Calculated properties

## model 2 of the SiO$_{2}$/Si(001) interface, Si atom (bonded to 1 H at 1.53 Å, 1 O at 1.75 Å and 3 Si at 2.34 to 2.53 Å; bonded to the added H; 2.3 Å into the Si from the interface) at a regular Si-Si bond with added H (charge -1; 1.6 Å into the Si from the interface) in a stack
HSE06 results
remark: one small model of the interface
Si IAO charge (ground state): 0.42 e